We ran RPBE on r2SCAN geometries on tantalum diffusion via vacancies in hexagonal zirconium diboride (space group P6/mmm) (substitutional on the Zr site, paired with V_Zr) (remark: the same calculation in r2SCAN missed its lab check; may not be converged with the cell's size) and found that its activation energy of diffusion at a fixed vacancy concentration is 6.38 eV. We ran DFT-r2SCAN on planar-constrained hexagonal h-AlN with 25% of the cations replaced by Ca and 25% by Sn (zero external stress, random alloy modelled by one Al24Ca12Sn12N48 SQS) (remark: not checked against measurements) and found that its unit-cell edge length a is 3.572 Å and its unit-cell dimension along the c axis is 4.538 Å. When Cl on S's site in zinc-blende ZnS (space group F-43m) is calculated with DFT-HSE06 (remark: this method missed its lab check), the q_max (stable charge states) is 1 e and the minimum stable charge state is 0.00 e. We ran DFT-PBEsol on Si/Ag(100) (single adatom) (remark: not checked against measurements) and found that its adsorption energy referenced to the isolated gas-phase atom (negative if bound) is -4.449 eV. We ran PW6B95-D3(BJ)//ωB97X-D3(BJ) on the gas-phase formation of W(CH3O)3Cl2 and HCl from W(CH3O)2Cl3 and CH3OH by protonolysis (remark: the same calculation in ωB97M-V missed its lab check on transition metals' reaction enthalpies; strong spin-orbit coupling is left out) and found that its molar reaction enthalpy ΔrH at T = 298 K is 10.0 kJ/mol. When the reaction GeH3C4H9(g) → GeH2C4H9* + H* (dissociative adsorption; GeH2C4H9 goes to the Ge adatom and H to the Ge rest atom) at an adatom and the nearest rest atom (bare Ge and bare Ge) on clean adatom-covered Ge(111)-(2×2) surface (1.66 nm² simulation cell) is calculated with HSE06-D3(BJ)//r2SCAN+rVV10 (remark: r2SCAN+rVV10 missed its lab check on barriers), the energy barrier measured from the adsorbed state is 1.06 eV, the transition-state energy relative to the separated reactants is 0.39 eV, the Ea,rev is 1.89 eV and the overall kinetic barrier (largest cumulative energy climb between any state and a later one) is 1.06 eV. We ran DFT-r2SCAN on selenium solute at the Σ5 (210)[001] coincidence-site-lattice symmetric tilt boundary in bcc molybdenum (replacing Mo at the most compressed boundary site, coverage of one solute atom per 0.89 nm²) (remark: this method missed its lab check) and found that its E_seg relative to a substitutional site in bulk Mo (negative if bound) is -0.66 eV. When the band of the antisymmetric Si-C stretch of CH3 bonded to Si (mixed with the rock of CH3 bonded to Si; 2 modes per cell) at the reacting site after the step Si-H* + SiMe3(NMe2) → Si-SiMe3* + HNMe2 on Si(110) with 100% of its topmost atoms present as Si–H (one H each) (slab model with a cell area of 1.3 nm²) is calculated with DFT-PBEsol (remark: the product may have lower forms), the ω_harm (intensity-weighted mean) is 667 1/cm. When (111) cleavage with Ni replacing Au atoms at the fracture plane in cubic gold (space group Fm-3m) (Ni coverage 3.39 atoms nm⁻² or 1 per 4 primitive 1×1 cells, no net cell charge, cleavage through a 2.38 Å interlayer gap) is calculated with DFT-r2SCAN, the tensile stress across the cleavage plane when rigidly opened by 0.25 Å is 13.8 GPa, the tensile stress across the cleavage plane when rigidly opened by 0.45 Å is 15.9 GPa, the tensile stress across the cleavage plane when rigidly opened by 0.65 Å is 14.9 GPa, the tensile stress across the cleavage plane when rigidly opened by 0.9 Å is 12.1 GPa, the tensile stress across the cleavage plane when rigidly opened by 1.4 Å is 6.96 GPa and the tensile stress across the cleavage plane when rigidly opened by 2.2 Å is 2.55 GPa. When Ge-substituted BAs (F-43m, 1.56% Ge occupancy on the B site, 5.7×10²⁰ cm⁻³) (periodic neutral impurities, r2SCAN lattice of the undoped host, spin-orbit coupling neglected) is calculated with DFT-r2SCAN (remark: not checked against measurements), the Fermi velocity relative to that of the undoped band, corrected for supercell zone folding is 0.99, the fraction of spectral weight remaining in the unfolded band at the Fermi surface (FS) is 76 %, the Ge character of the band at the Fermi surface is 6.5 % and the site-projected band weight at the Fermi surface (replaced atom, before doping) is 0.7 %. We ran PBE0-D3(BJ)/SMD//B3LYP-D4 with no outer waters on the displacement of 2 H2O from aqueous [Co(C2H8N2)(H2O)4]³⁺ by one C2H8N2 to form [Co(C2H8N2)2(H2O)2]³⁺ (ligand, in any protonation state: ethylenediamine) (remark: the same calculation in ωB97M-V/SMD missed its lab check; the method's mean absolute error on like measurements is 10.0 log units) and found that its binding constant expressed as log10 K at 25 °C is 26.0. When an O atom (bonded to 2 In and 1 Zn; 3.01 Å from the defect) at interstitial H (charge -1; as H on metal; nearest metals Zn at 1.6 Å, In at 1.9 Å, In at 3.1 Å, In at 3.3 Å and Zn at 3.5 Å) in amorphous In-Ga-Zn oxide (In:Ga:Zn = 2:1:3) is calculated with DFT-r2SCAN (remark: such values missed their lab check; a learned potential made the glass; usually not the lowest form at this charge), the C_Q(¹⁷O) is 4.71 MHz and the asymmetry parameter η of the electric field gradient tensor is 0.42. We ran B2GP-PLYP-D3(BJ)//ωB97X-D3(BJ) on the gas-phase dissociative electron attachment e⁻ + Fe(C2Me2)(CO)4 → Fe(C2Me2)(CO)3⁻ + CO (C2Me2: 2-butyne) (remark: not checked against measurements; the double hybrid and the other functionals disagree; spin-contaminated) and found that its thermodynamic threshold (T = 0 K) is 0.96 eV. We ran r2SCAN + transition-state theory with a kT/h prefactor on an oxygen vacancy near the a-SiO2/β-Ga2O3(-201) interface (1.7 Å into the β-Ga2O3 from interface 1, total charge 0, reaction: the O vacancy + H2 → 2 H on its cations) (remark: one path at one site in one model; not checked against measurements) and found that its log10(k_rev/s⁻¹) with zero-point energy correction at 125 °C is -11.5 and its log10(k_rev/s⁻¹) with zero-point energy correction at 400 °C is -1.3. When Be-substituted Si3Ge (P-4m2, 6.25% of Ge atoms replaced, dopant density 7.5×10²⁰ cm⁻³) (periodically doped ordered alloy, neutral impurities, r2SCAN cell parameters from before doping) is calculated with DFT-r2SCAN (remark: not checked against measurements), the average linear lattice expansion if the cell were free to relax is -0.238 %, the c-axis lattice strain upon cell relaxation is -0.133 %, the fractional change in lattice spacing normal to c if the supercell were relaxed is -0.290 %, the fractional lattice constant change divided by dopant number density is -3.16 Å^3 and the calculated Eg(strained) − Eg(unstrained) for the dopant-induced lattice strain alone is -0.024 eV. When Mg_i in amorphous CaMgSi2O6 (net charge +1, Fermi energy at midgap, cell average over ground-state sites) is calculated with DFT-r2SCAN (remark: not checked against measurements; a learned potential made the glass; charge or spin leaves the guest in some cells), the incorporation energy with respect to bulk Mg is -0.76 eV and the solution energy referenced to the isolated Mg atom is -2.47 eV. We ran r2SCAN+rVV10 on carbon-doped polar orthorhombic Hf0.5Zr0.5O2 (space group Pca2_1), C on 1.56% of anion sites, compensating V_O on 1.56% of O sites (zero stress, single Hf16Zr16CO62 SQS, homogeneous polarization switching via Pbcm, O ions crossing the cation planes) (remark: not checked against measurements) and found that its energy barrier for polarization reversal is 173.5 meV per formula unit, its E_reversed − E_initial (dopants fixed in place) is -3.8 meV per formula unit and its Ps = ΔP/2 along the c axis is 74.0 μC/cm2. When a surface O atom (bonded to Ga, and to W of the adsorbate; 0.6 Å below the adsorbate-free surface's top heavy atom) beside the adsorbed product of the step O-W(NtBu)2(NMe2)* + H2O → O-W(NtBu)2(OH)* + HNMe2 (earlier: W(NtBu)2(NMe2)2 binds at O-H and loses NMe2 as HNMe2) on amorphous InGaZnO4 with 6.9 OH groups/nm² (θ = 0.86 nm⁻²) is calculated with r2SCAN+rVV10 (remark: one small patch, and a learned potential made the glass; the surface is metastable, as it has a lower form; the product may have lower forms), the O–Ga bond length is 1.85 Å and the oxygen–tungsten bond distance to the adsorbate is 1.86 Å. We ran DFT-HSE06 on interstitial H near the interface of HfSiO4 on Si(001) (7.9 Å into the Si from interface 2, the lower (001) face of Si against HfSiO4, bonded to 2 Si at charge +1, bonded to 1 Si at charge -1) (remark: one site in one model; shallow levels aren't counted) and found that its equilibrium charge state at EF = E_VBM of Si is 1 e and its stable charge state at the Si CBM is -1 e. We ran DFT-HSE06 on Va_Si in hafnon (hafnium silicate) (charge +2, spin 2, about Cs symmetry, nucleus: O with 1 O at 1.32 Å and 1 Hf at 2.27 Å, 6.44 Å from the atom with the most spin) (remark: a lower, rearranged state exists; the state is in doubt; the sign means little, as η is near 1) and found that its e²qQ/h for ¹⁷O is 14.4 MHz and its ηQ is 0.97. We ran HSE06 on r2SCAN+rVV10 geometries on Be-doped polar orthorhombic Hf0.5Zr0.5O2 (Pca2₁) with Be on 3.12% of cation sites and charge-compensating vacancies on 1.56% of O sites (epitaxial constraint: polar phase (111), biaxial strain +2%, orientation of lowest energy for this phase, 1 SQS, Zr16Hf15BeO63) (remark: not checked against measurements) and found that its calculated band gap Eg (counting any defect levels) is 5.5 eV. When an ordered substitutional alloy with F occupying 1/8 of the N sites in titanium nitride (space group Fm-3m) (neutral Ti8N7F cell of symmetry Fm-3m, in tension along [100], other stresses relaxed) is calculated with DFT-PBEsol, the true stress at 1% tensile strain is 4.69 GPa, the true stress at 2.5% tensile strain is 10.7 GPa, the true stress at 5% tensile strain is 18.5 GPa, the true stress at 7.5% tensile strain is 23.9 GPa, the true stress at 10% tensile strain is 26.8 GPa and the true stress at 12.5% tensile strain is 27.4 GPa. When the etch step (*O)SiF3 + HF(g) + H2O(g) → *OH + H2O(g) + SiF4(g) (HF breaking the last Si-O back bond, with H2O as the proton's relay; once the site has reacted with 1 HF) on a-SiO2 with 4.1 F atoms/nm² (four-coordinate Si site, Si-F = 1.56/1.57/1.57 Å and Si-O = 1.61 Å in the initial state, 1.61 Å bond dissociates, 1.45 nm² periodic cell) is calculated with r2SCAN+rVV10 (remark: one patch of a glass that a learned potential made; one site of one small amorphous model; the saddle may be that of another motion; the surface is metastable, as it has a lower form), the Si-F distance at the transition state (a bond that the reaction forms) is 1.65 Å, the O-H distance at the TS (shorter of the two bonds formed) is 0.97 Å, the O-H distance at the TS (longer of the two bonds formed) is 1.08 Å, the fluorine–hydrogen separation in the transition state for the bond that breaks is 1.93 Å, the oxygen–hydrogen separation in the transition state for the bond that breaks is 1.39 Å and the silicon–oxygen separation in the transition state for the bond that breaks is 1.85 Å. We ran PBEsol on HSE06 geometries on N_Ga in gallium nitride (spin-1 center in the -2 charge state, symmetry close to C1) (remark: the state is in doubt; the ground state is unsure) and found that its net unpaired spin on all gallium atoms combined is 0.22 electrons and its net unpaired spin on all nitrogen atoms combined is 1.78 electrons.